crystal	space group	system	functional	remark	result
unmodified RuAl (110) surface	-	ordered monolayer of the sulfonic acid C8H18O3S (R-SO3H → RSO3* + ½ H2, R = octyl)	optB88-vdW on rev-vdW-DF2 geometries	not checked against measurements; r2SCAN+rVV10's magnetism here may be an artefact; a small difference, which magnifies errors	incremental reaction energy per added molecule (3.19 → 3.99 nm⁻², negative if exothermic) -3.0 eV
a shorted capacitor of wurtzite Al0.67Sc0.33N (0001) between Ru(0001) electrodes	-	8 cation planes thick, ordered alloy with zigzag chains of the rarer cation, hcp Ru strained to fit the film, abrupt single-domain model, with 1/3 N removed for each outermost cation at its top interface, polarized toward the top interface	PBEsol on r²SCAN+rVV10 geometries	not checked against measurements	out-of-plane internal field E_int in the film (positive if parallel to the polarization) -2.7 MV/cm
Si-Si scission by F⁻(aq) (Si model cluster: SiH(SiH3)2-SiH3)	-	2 further explicit waters, etchant at 1 mol/L, associative path	ωB97M-V/C-PCM//B3LYP-D4	this method missed its lab check	ΔG‡ at 25 °C (maximum rise in G from the reactants or any prior minimum) 91.5 kJ mol⁻¹; log10 of the reaction rate per bond in 1/s from the Eyring equation at 25 °C with 1 M etchant -3.2
one additional S atom incorporated in an amorphous TiN matrix	-	in one cell, at the most stable site, with nearby atoms Ti 2.39, Ti 2.50, Ti 2.53, Ti 2.55, Ti 2.62, Ti 2.71 Å away, without zero-point energy	RPBE on rescaled r²SCAN geometries	not checked against measurements; a site's energy may be too low, if the glass itself settled; a most stable site has a host atom moved to another place, and a lower one may have been missed; a learned potential made the glass	solution energy E_sol at the lowest-energy site (per atom, referenced to triplet S2 gas) -2.58 eV
Se-doped 3C-SiC (F-43m) with 3.12% of the C sites substituted (1.5×10²¹ cm⁻³)	-	periodic array of neutral dopants, at the undoped r2SCAN lattice, no spin-orbit coupling	HSE06 on r²SCAN geometries	not checked against measurements	Bloch character of the unfolded band at the Fermi energy 60 %; Se band character at EF 4.3 %; fraction of the band on the replaced host atom prior to doping, at the Fermi surface 0.9 %
t-Hf0.5Zr0.5O2:Li (P42/nmc) with 6.25% Li on the cation sublattice and 4.69% charge-compensating V_O on the O sublattice	-	stress-free, one quasi-random Hf15Zr15Li2O61 cell	LDA	not checked against measurements; the tetragonal cell is distorted, and is tetragonal only on average; nearer to cubic than to tetragonal	computed VBM–CBM gap (counting any defect levels) 3.88 eV
chd* → cyclo[CH2CHCHCHCHCH]* + H* on Mo(110) with 2.9 (CH3)3CN nm⁻² preadsorbed	-	1.75 nm² cell, chd: 1,3-cyclohexadiene	harmonic transition-state theory on r²SCAN+rVV10//rev-vdW-DF2	the same calculation in rev-vdW-DF2 missed its lab check on clean surfaces' barriers; any barrier to entering the layer is left out; may be too fast, as any rise to the separated fragments isn't counted	log10 of the reactive uptake coefficient at 300 °C, excluding site blocking by the layer 0.0
gas-phase ion-pair formation e⁻ + ZrCl(NMe2) → ZrCl⁻ + NMe2⁺ (rearranged) + e⁻	-	-	ωB97M-V//ωB97X-D3(BJ)	not checked against measurements; a ground state's spin is unsure	thermochemical threshold at 0 K 8.59 eV
bare ruthenium (0001) substrate	-	band of the torsion of CH3 bonded to N (the higher in wavenumber of 2 such; 6 modes per cell) at the reacting site after the step Ta(NMe2)5 → Ta(NMe2)4* + NMe2*, 1.0 nm² cell	PBEsol	not checked against measurements; another conformer than in r2SCAN+rVV10; the product may have lower forms	IR band intensity per simulation cell (electric field along the surface normal) 1.9 km/mol
wurtzite aluminum nitride	P63mc, #186	Hf dopant on an Al site complexed with a missing N atom (HfAl–VN), charge -1, spin 1/2, about C1 symmetry, nucleus: Hf with 4 N at 2.09 to 2.93 Å, part of the defect and with the most spin	DD-PBE0 on HSE06 geometries	-	spin-up minus spin-down electron count in the atom's Voronoi cell 0.330 electrons
In-Ga-Zn oxide (amorphous, 3:2:1 metal atomic ratio)	-	O atom (bonded to 3 In and 1 Ga; 2.74 Å from the defect) at an O vacancy holding one H (charge +1; as H on metal; the missing O was bonded to 3 In and 1 Ga; nearest metals In at 2.1 Å, In at 2.3 Å, In at 2.3 Å, Ga at 2.4 Å and Ga at 3.7 Å)	LAK on r²SCAN geometries	such values missed their lab check; a learned potential made the glass	C_Q(¹⁷O) -1.53 MHz
carbon interstitial (C_i) in the vicinity of the Al2O3–4H-SiC(0001) interface	-	3.6 Å into the 4H-SiC from interface 2, the C face, (000-1), of 4H-SiC against Al2O3, bonded to 1 C + 3 Si at charge +2, bonded to 1 C + 3 Si at charge -2	HSE06	one site in one model	spin-only total magnetic moment of the supercell, charge state -1 1 μ_B; d_min of the C atom (bond to C, q = -1) 1.431 Å; intrinsic atomic orbital (IAO) partial charge of C in charge state -1 -0.80 e; largest Hirshfeld-projected spin on any one atom, an C atom, charge state -1 0.39 μ_B
F-terminated Si0.5Ge0.5(100)-(2×1) surface with one F per dimer atom	-	etch step H(g) → H (on its neighbour Si), with the surface's Ge-Si parted (the first reaction of H• near the Ge-Si back bond of (*Si)2(*SiF)GeF), near the site: one Si atom starts bonded to Si at 2.35, Ge at 2.39, Ge at 2.40, Ge at 2.40 Å, 1.22 nm² cell	RPBE//r²SCAN+rVV10	not checked against measurements; one random arrangement of the alloy	reaction energy relative to the separated reactants -1.13 eV
cubic MgZn3Se4 (magnesium zinc selenide)	P-43m, #215	Ir dopant on a Mg site (IrMg), an ordered alloy	HSE06	-	zero-phonon line (ZPL) for electron capture at q = +1 1.78 eV; relaxation energy for electron capture in charge state +1 0.42 eV; mean energy of the phonons coupled to electron capture by a center of charge +1 22 meV; lower-bound Huang-Rhys factor for capture of an electron by the defect with charge +1 19.0; classical barrier for nonradiative electron capture in the +1 charge state 1.08 eV; PL peak position for radiative electron capture by the +1 charge state 1.36 eV
a shorted capacitor of polar (Pca21) Hf0.5Zr0.5O2 (001) between Si-ended CoSi2(001) electrodes	-	8 cation planes thick, ordered alloy, fluorite-type CoSi2 strained to fit the film, abrupt single-domain model, polarization counted from cubic fluorite, with 1 O added for each outermost cation at its top interface, polarized toward the top interface	r²SCAN+rVV10	the same calculation in HSE06 missed its lab check; the electrode is strained by up to 5.1%; an electrode reconstructed	electron barrier height for polarization directed away from the interface 1.46 eV; electron injection barrier at the electrode to which the polarization points 1.16 eV; Φp (P pointing away from the interface) 3.13 eV; hole SBH at the interface on the head side of the polarization vector 3.43 eV
α-cristobalite SiO2(101) at a single-silanol coverage of 4.9 groups/nm²	-	etch step (*O)SiF2(CH3) + H2O(g) → *OH + SiF2(CH3)(OH)(g) (H2O breaking the last Si-O back bond), 1.63 nm² cell	HSE06-D3(BJ)//r²SCAN+rVV10 with a ωB97M-V cluster correction	r2SCAN+rVV10 missed its lab check on barriers	activation energy from the adsorbed state 1.65 eV; E(TS) − E(separated reactants) 1.00 eV; reverse barrier from the adsorbed products 1.29 eV
SiF3-N(SiH3)2 + HF reaction in water (Si–N bond breaking, silicon nitride cluster model)	-	1 further explicit water, etchant at 1 mol/L, associative path	DLPNO-CCSD(T)/CBS//B3LYP-D4 plus ωB97M-V/SMD solvation	this method missed its lab check	relative free energy ΔG of the adduct INT3 at 25 °C with the separated reactants as reference -5.0 kJ mol⁻¹; G_rel of the product complex (25 °C, reference: infinitely separated reactants) -27.1 kJ mol⁻¹
binding of C3H2O4²⁻ to [Co(C3H2O4)(H2O)4]⁺ in water to give [Co(C3H2O4)2(H2O)2]⁻ and 2 H2O	-	ligand, in any protonation state: malonate	PBE0-D3(BJ)/SMD//B3LYP-D4 with 12 explicit outer waters	the same calculation in ωB97M-V/SMD missed its lab check; the method's mean absolute error on like measurements is 3.3 log units; a structure keeps a stray imaginary mode	lg K for complex formation at 25 °C 7.7
(-111)-oriented monoclinic HfO2 with a bare surface	-	band of the antisymmetric N-C stretch of CH3 bonded to N (mixed with the rock of CH3 bonded to N; one mode per cell) at the reacting site after the step SiMe3(NMe2) → SiMe3* + NMe2*, 1.3 nm² cell	PBEsol	such values missed their lab check in r2SCAN+rVV10; the product may have lower forms	ν̃_harm 1009 cm-1
zinc-blende ZnS	-	interstitial La atom (La(i)), in the lowest form on its migration path	r2SCAN	not checked against measurements	minimum eigenvalue of the elastic dipole tensor P(q = +3), electron chemical potential at the VBM (positive for a defect that expands the host) 14.5 eV; intermediate principal value of the elastic dipole tensor (positive = expansive) for charge state +3, Fermi level at the VBM 27.1 eV; largest elastic dipole eigenvalue at charge +3, Fermi energy at the valence-band maximum (positive if the lattice expands) 27.2 eV
polar Pca2₁ ZrO2 with cation-site fractions of 6.25% Zn and 6.25% Mo	-	stress-free, one quasi-random Zr28Zn2Mo2O64 cell, uniform polarization reversal with oxygen crossing the cation planes, through Pbcm	PBEsol	not checked against measurements	ferroelectric switching barrier 112.7 meV per formula unit; E_reversed − E_initial (dopants fixed in place) 3.8 meV per formula unit; spontaneous polarisation along c, taken as half the switched charge 68.8 μC cm⁻²
reaction Al(CH3)3* → Al(CH3)2* + CH3* on Al-terminated D0₂₃-ZrAl3(110)	-	-	rev-vdW-DF2	it probably has a faster way to split; further bonds break past the saddle	d(Al–C) at the transition state for the bond being cleaved 2.56 Å; absolute value of the transition-state imaginary frequency, frozen slab 81 cm-1; q_ads(TS), net Bader charge -1.19 e; zero-point energy correction to the forward activation energy -0.01 eV
bond-breaking step that turns adsorbed CH3CH2CH3 into adsorbed CH3CHCH3 plus hydrogen adatom on Si/Ti-terminated Ti5Si3(0001)	-	-	harmonic transition-state theory on optB88-vdW//rev-vdW-DF2	the same calculation in rev-vdW-DF2 missed its lab check on barriers; the program warned about an electronic state	log10 of the forward rate constant in s⁻¹ at 200 °C 9.3; log10 of the forward rate constant in s⁻¹ at 300 °C 9.8; log10 of the forward rate constant in s⁻¹ at 400 °C 10.2; log10 of the reverse rate coefficient in s⁻¹ per surface site at 300 °C, for unit coverages of the reacting species -4.5; log10 of the reaction probability per incident gas molecule at 300 °C -2.4
H3PO4 etching step on SiF2-O in the SiF2O(SiH2O)3 ring model of SiO2, cleaving its Si-O bond in water	-	3 further explicit waters, etchant at 1 mol/L, associative path	ωB97M-V/SMD//B3LYP-D4	this method missed its lab check	G(reactant complex) − G(separated reactants) at 25 °C 14.6 kJ mol⁻¹; Gibbs free energy of the first transition state (Si-O bond formation) relative to the separated reactants at 25 °C 19.3 kJ mol⁻¹; G(first intermediate, adduct) − G(separated reactants) at 25 °C 16.3 kJ mol⁻¹; Gibbs free energy of the second intermediate (adduct) relative to the separated reactants at 25 °C 52.6 kJ mol⁻¹; G_rel of the 3rd TS (Si-O bond-breaking step, T = 25 °C, zero at isolated reactants) 58.1 kJ mol⁻¹; G_rel of the product complex (25 °C, reference: infinitely separated reactants) 37.7 kJ mol⁻¹